According to SCAN+rVV10, AgCu (R-3m) (+1.5% uniaxial strain along [0001], other dimensions held) has a calculated energy band gap of 0.00 eV.